{"compound": "a free-standing (100) film of 6 cation layers cut from antipolar orthorhombic (Pbca) HfO2", "system": "indexed on a 10.0 × 5.2 × 5.0 Å cell, with 1 H2O taken up on each face per 26 Å² cell", "method": "r²SCAN+rVV10", "remark": "not checked against measurements", "change from the bulk in the spacing between cation layers 1 and 2 (counted from the surface, mean of both faces) [%]": -0.4, "change from the bulk in the spacing between cation layers 2 and 3 (counted from the surface, mean of both faces) [%]": 0.1, "change from the bulk in the spacing between cation layers 3 and 4 (counted from the surface, mean of both faces) [%]": -0.1}